Simulation summary

Zn$_{3}$Ag (space group I4/mmm), keeping the PdZn$_{3}$ lattice
functional: HSE03+SOC
calculated band gap: 0.00 eV
expt.: unstrained Ag0.25Zn0.75 (alloy, P63/mmc): band gap = 0 eV (a metal, no gap)

SrZnSi (space group I41md)
functional: LDA
calculated band gap: 0.00 eV

CaBa$_{2}$H$_{6}$ (space group P-3m1)
functional: WC+SOC
calculated band gap: 1.85 eV

ThCa$_{2}$S$_{4}$ (space group Cmmm), under uniaxial strain of -4.5% in the [001] direction
functional: r2SCAN+D3(BJ)-ATM
calculated band gap: 2.65 eV